DFT results

pristine Ru(0001), bis(ethylcyclopentadienyl)ruthenium adsorbed on a full inhibitor layer of pentanenitrile (bound by BuCN → C5H8N* + ½ H2; 2.5 per nm²), 10 Pa gas pressure, 1.57 nm² cell by transition-state theory on optB88-vdW//r²SCAN+rVV10 (remark: not checked against measurements; with estimated vibrations) -> log10(equilibrium coverage) of the molecularly adsorbed species at 250 °C, as a fraction of sites and with reactions neglected -5.0
SiOCH model surface of methylated a-SiO2 (2.8 Si-CH3/nm², 1.4 OH/nm²), MoO2Cl2 adsorbed on a full inhibitor layer of bis(dimethylamino)dimethylsilane (bound by SiMe2(NMe2)2 + H* → SiC4H12N* + C2H7N; 0.7 per nm²), 10 Pa gas pressure, 1.45 nm² cell by transition-state theory on HSE06-D3(BJ)//r²SCAN+rVV10 (remark: not checked against measurements; one patch of a glass that a learned potential made; the slab may have a lower form; with estimated vibrations) -> log10(equilibrium coverage) of the molecularly adsorbed species at 400 °C, as a fraction of sites and with reactions neglected -8.3
amorphous Si3N4 with 4.3 NH2 and 4.3 NH per 100 Å² of surface, RuO4 adsorbed on a full inhibitor layer of octylphosphonic acid (bound by OctPO3H2 + NH2* → PC8H18O3* + NH3; 4.3 per nm²), less one molecule per cell,, 10 Pa gas pressure, 1.16 nm² cell by transition-state theory on rev-vdW-DF2//r²SCAN+rVV10 (remark: not checked against measurements; one patch of a glass that a learned potential made; the reference layer relaxed to a lower form; the slab has a lower form; with estimated vibrations) -> log10(equilibrium coverage) of the molecularly adsorbed species at 250 °C, as a fraction of sites and with reactions neglected -9.4
pristine W(110), MoCl5 adsorbed on a full inhibitor layer of benzenethiol (bound by PhSH → C6H5* + S* + ½ H2; 2.0 per nm²), 10 Pa gas pressure, 1.48 nm² cell by transition-state theory on rev-vdW-DF2//r²SCAN+rVV10 (remark: not checked against measurements; the inhibitors move aside, over an unknown barrier; with estimated vibrations) -> log10(equilibrium coverage) of the molecularly adsorbed species at 400 °C, as a fraction of sites and with reactions neglected -1.5
amorphous Al2O3 with 7.2 OH/nm², dicarbonyl(methylcyclopentadienyl)(nitrosyl)molybdenum adsorbed on a full inhibitor layer of acetylacetone (enol) (bound by Hacac + OH* → C5H7O2* + H2O; 3.6 per nm²), 10 Pa gas pressure, 1.11 nm² cell by transition-state theory on HSE06-D3(BJ)//r²SCAN+rVV10 (remark: not checked against measurements; one patch of a glass that a learned potential made; the slab has a lower form; with estimated vibrations) -> log10(equilibrium coverage) of the molecularly adsorbed species at 250 °C, as a fraction of sites and with reactions neglected -8.5